{"compound": "Pb2Au2LiNaTe4", "space_group": "P2", "system": "-1% uniaxial strain parallel to [100]", "method": "PET-OMat-S (machine-learned potential)", "cell volume per atom [Å³ per atom]": 31.6}
{"compound": "YTeBr", "space_group": "Pmmn", "system": "+1% equibiaxial strain in (001)", "method": "HSE06+D3", "cell volume per atom [Å³ per atom]": 35.9}
{"compound": "Ca-Au-Bi compound Ca2AuBi", "space_group": "Fm-3m", "system": "-2.25% equibiaxial strain in (001)", "method": "revTPSS", "cell volume per atom [Å³ per atom]": 25.9}
{"compound": "Ge2Se", "space_group": "Cmcm", "system": "under 2 GPa pressure", "method": "r2SCAN+rVV10", "cell volume per atom [Å³ per atom]": 23.5}